{"compound": "water attack on Ge(GeH3)2(SiH3)–H (molecular model of SiGe) with Ge–H bond scission in the aqueous phase", "system": "neat H₂O, direct path not via an adduct, 3 added explicit H₂O", "method": "LC-ωPBE-D3(BJ)/SMD//B3LYP-D4", "remark": "this method missed its lab check", "relative Gibbs energy of the pre-reactive complex (25 °C, separated reactants as zero) [kJ/mol]": 20.1, "ΔG‡ vs. separated reactants (Ge–O formation, Ge–H cleavage, 4 H transfers, 25 °C) [kJ/mol]": 197.8, "Gibbs energy ΔG of the post-reactive complex relative to the reactants at infinite separation (25 °C) [kJ/mol]": 28.7}
{"compound": "gaseous InMe2(NHMe)⁻", "system": "doublet, anion of: dimethyl(methylamido)indium", "method": "ωB97X-D3(BJ)", "zero-point energy EZP [eV]": 3.312}
{"compound": "fcc Rh(111) leads across roughly 10 Å of liquid-quenched W2C", "system": "E_min of 3 small samples, layers bottom to top, close-packed rows parallel, leads mutually aligned", "method": "DFT-PBEsol", "remark": "the same calculation in r2SCAN missed its lab check; a learned potential made the glass", "W_sep (rigid) at the weakest rigid cut [J/m²]": 4.11, "relaxed W_sep, weakest rigid-cut plane [J/m²]": 3.57, "W_sep (rigid), lower Rh to W2C [J/m²]": 5.77, "unrelaxed Wad, W2C/upper Rh [J/m²]": 5.62}
{"compound": "surface reaction CH2CH_ads → C2H2_ads + H_ads on single-crystal Ir(111)", "method": "r2SCAN+rVV10//rev-vdW-DF2", "remark": "the same calculation in rev-vdW-DF2 missed its lab check", "Ea from the adsorbed reactant [eV]": 0.21}
{"compound": "β-phase Si3N4(10-10) functionalized with 4.5 NH2 nm⁻² and 4.5 NH nm⁻²", "system": "recoil ejection of H from the surface, outermost H atom with 1 H-N bond to the surface, 5.526 eV recoil along the outward surface normal, 1.32 nm² cell, 0 K, single trajectory", "method": "r2SCAN molecular dynamics", "normal kinetic energy of the H atom at 1.73 fs [eV]": 3.95, "normal kinetic energy of the H atom at 4 fs [eV]": 1.52, "normal kinetic energy of the H atom at 8.28 fs [eV]": 0.33, "normal kinetic energy of the H atom at 15.24 fs [eV]": 0.25, "normal kinetic energy of the H atom at 22.51 fs [eV]": 0.26, "normal kinetic energy of the H atom at 29.81 fs [eV]": 0.25}
{"compound": "amorphous WO3 with 4.1 OH per nm² (a model of tungsten's native oxide)", "system": "Mo(CO)6 adsorbed, 1.46 nm² cell, gas at 10 Pa", "method": "transition-state theory on rev-vdW-DF2//r2SCAN+rVV10", "remark": "not checked against measurements; one patch of a glass that a learned potential made", "log10 θeq of the intact molecule at 250 °C, neglecting reactions": -9.2}
{"compound": "gas-phase dissociative ionization e⁻ + CH2=C=O → CH2C + O⁺ + 2 e⁻", "system": "parent molecule: ketene", "method": "CCSD(T)//ωB97X-D3(BJ)", "thermochemical threshold at 0 K [eV]": 20.69}
{"compound": "In-Ga-Zn oxide (amorphous, 4:2:3 metal atomic ratio)", "system": "O atom (bonded to 2 In, 1 Ga and 1 Zn at 1.89 to 2.32 Å), defect-free quenched configuration #3", "method": "HSE06 on r2SCAN geometries", "remark": "such values missed their lab check; a learned potential made the glass; the sign means little, as η is near 1", "oxygen-17 quadrupolar coupling C_Q [MHz]": -2.32}